First-principles data

| Compound | Space group | System | Method | Remark | Result |
|---|---|---|---|---|---|
| R3̄m B₆P(101̄1) on P2₁/m HfS₃(001) | - | - | r²SCAN+rVV10 | - | work of separation 1.20 J/m2; shortest nearest-neighbor distance across the interface 1.82 Å; interface dipole barrier -0.0109 eV |
| Pnma Co₂Si(101) on P6₃/mmc SrCuAs(112̄0) | - | - | r²SCAN+rVV10 | - | shortest nearest-neighbor distance across the interface 2.26 Å; interface dipole barrier 1.73 eV |
| P2₁/c La₂SiO₅(100) covered by P3̄m1 La₂O₃(0001) | - | - | r²SCAN+rVV10 with HSE06 band edges | - | VBM of La₂O₃ relative to La₂SiO₅ 0.734 eV; CBM of La₂O₃ relative to La₂SiO₅ -0.234 eV |
| Fm3̄m Al(110) on Pnma BaH₂(001), coincidence cell 3 | - | - | r²SCAN+rVV10 | - | shortest nearest-neighbor distance across the interface 1.74 Å; interface dipole barrier 2.72 eV |
| P4₂/mnm TiO₂(100) covered by R3c LiNbO₃(112̄0) | - | - | r²SCAN+rVV10 with HSE06 band edges | - | VBM of LiNbO₃ relative to TiO₂ -1.04 eV; CBM of LiNbO₃ relative to TiO₂ 0.620 eV |
| P21/c SrBiO3(011) on Pmc21 InGaN2(100) [wurtzite (11-20)] | - | - | r²SCAN+rVV10 | - | work of separation 1.29 J/m2; shortest nearest-neighbor distance across the interface 2.13 Å; interface dipole barrier -1.31 eV |
| Fm3̄m Ca(110) on F4̄3m Li₂AgSb(110) | - | - | r²SCAN+rVV10 | this method failed a lab check: work of separation | work of separation 1.35 J/m2 |
| F4̄3m HfPdSn(110) on C2/m BaBiO₃(111) | - | - | r²SCAN+rVV10 | - | work of separation 3.51 J/m2; shortest nearest-neighbor distance across the interface 1.95 Å; interface dipole barrier 0.101 eV |
| monolayer SnSe/W(111) interface | - | - | r²SCAN+rVV10 | the sheet didn't stay whole | Wad (unrelaxed) 4.01 J/m2; interface distance d 1.71 Å; contact work function 4.23 eV; ΔE_vac on adding the sheet 0.294 eV |
| Mn₄Fe₃Al | R3̄m | - | DFT (r2SCAN) | - | bulk modulus B0 73 GPa |
| W₃Zr in contact with amorphous HfO₂ | - | - | DFT (r2SCAN) | a learned potential made the glass; this method failed a lab check: effective work function on HfO₂ | effective work function 3.70 eV |
| LuGa₃ | Pm3̄m | - | DFT (r2SCAN) | - | bulk modulus B0 77 GPa |
| I4/mmm In(110) on P4/mmm TiAlN₂(110) [rock salt (100)], coincidence cell 4 | - | - | r²SCAN+rVV10 | - | work of separation 0.894 J/m2; shortest nearest-neighbor distance across the interface 2.83 Å; work function of In minus that of TiAlN₂ 1.60 eV |
| I4/mmm In(001) on P6₃/mmc Mg(101̄0), coincidence cell 2 | - | - | r²SCAN+rVV10 | - | work of separation 1.24 J/m2; shortest nearest-neighbor distance across the interface 2.84 Å; work function of In minus that of Mg 0.498 eV |
| I4₁md NbP(101) on C2/m BaBiO₃(101̄) | - | - | r²SCAN+rVV10 | - | shortest nearest-neighbor distance across the interface 1.61 Å; interface dipole barrier 0.139 eV |
| Ag(001) on Mg2SiO4(100) (olivine structure) | - | - | r²SCAN+rVV10 | - | interface spacing 2.12 Å |
| ZrMoP | P-62m | - | DFT (r2SCAN) | - | rigidity modulus 121 GPa; E 304 GPa |
| monolayer phosphorene stacked on monolayer HfNI | - | - | r²SCAN+rVV10 with HSE06 band edges | - | CBM of phosphorene relative to HfNI 0.0509 eV |
| PtTe2 on PtSeS | - | - | r²SCAN+rVV10 with HSE06 band edges | unreliable, as it has next to no gap; this method failed a lab check: barrier for holes | VBM of PtSeS relative to PtTe₂ -1.88 eV |
| TiN(001) on a LaAlO₃(101̄0) substrate | - | - | r²SCAN+rVV10 with HSE06 band edges | - | n-SBH 0.959 eV |
| Pm3̄m NbRh₃(100) on Fm3̄m Cu(100), coincidence cell 2 | - | - | r²SCAN+rVV10 | - | work of separation 3.72 J/m2; shortest nearest-neighbor distance across the interface 2.46 Å; work function of NbRh₃ minus that of Cu 0.423 eV |
| Im-3m Li(110) on P63/mcm Zr5Ge3(10-10) | - | - | r²SCAN+rVV10 | - | work of separation 1.83 J/m2; shortest nearest-neighbor distance across the interface 2.54 Å; work function of Li minus that of Zr₅Ge₃ -1.07 eV |
| GaP₀.₁₂₅Sb₀.₈₇₅/Cd₀.₆₂₅Mg₀.₃₇₅Se heterojunction grown on GaSb(110) | - | - | HSE06 with spin–orbit coupling | - | VBM of GaP₀.₁₂₅Sb₀.₈₇₅ relative to Cd₀.₆₂₅Mg₀.₃₇₅Se 1.79 eV; calculated energy gap of GaP₀.₁₂₅Sb₀.₈₇₅ 0.420 eV; calculated energy gap of Cd₀.₆₂₅Mg₀.₃₇₅Se 2.01 eV |
| Y₂MgNi₁₆ | R3m | (0001) surface | DFT (r2SCAN) | - | specific surface energy 2.01 J/m2 |
| Pm3̄m SrTiO₃(100) covered by Fm3̄m BaS(100) | - | - | r²SCAN+rVV10 with HSE06 band edges | - | VBM of BaS relative to SrTiO₃ 1.79 eV; CBM of BaS relative to SrTiO₃ 1.52 eV |
| P4/nmm ZrSiS(001) on C2/c Rb₂PaF₇(201̄) | - | - | r²SCAN+rVV10 | this method failed a lab check: work of separation | work of separation 0.409 J/m2 |
| I4/mmm Sm₂O₂Te(103) on Pnma CsPbBr₃(010) | - | - | r²SCAN+rVV10 | - | work of separation 0.717 J/m2; shortest nearest-neighbor distance across the interface 2.34 Å; interface dipole barrier -0.757 eV |
| monolayer PdS₂ stacked on monolayer WTeS | - | - | r²SCAN+rVV10 with HSE06 band edges | - | CBM of PdS₂ relative to WTeS 0.379 eV |
| R-3m NaHoS2(10-14) on R-3m CaCN2(01-12) | - | - | r²SCAN+rVV10 with HSE06 band edges | 4f levels left out | VBM of NaHoS₂ relative to CaCN₂ 0.549 eV; CBM of NaHoS₂ relative to CaCN₂ -1.19 eV |
| P6₃/mmc GaSe(0001) covered by P6₃/mmc BaAgSb(101̄2), coincidence cell 2 | - | - | r²SCAN+rVV10 with HSE06 band edges | - | VBM of BaAgSb relative to GaSe 1.93 eV; CBM of BaAgSb relative to GaSe 0.486 eV |
| Immm Ti₃B₄(001) contact on Fm3̄m Na₂Te(111) | - | - | r²SCAN+rVV10 with HSE06 band edges | this method failed a lab check: a barrier's change between two metals on one substrate | n-SBH -0.237 eV; p-SBH 2.96 eV |
| Cd/BAs(001) | - | - | DFT (r2SCAN) | - | specific interfacial energy 0.244 J/m2 |